Calculated properties

formula  symmetry  system  method  distance between the nickel and phosphorus atoms in the most energetically favorable arrangement found [angstrom]
Cu  Fm-3m  Ni-P pair (Ni on Cu's site and P on Cu's site), 108-site supercell  DFT (r2SCAN)  2.29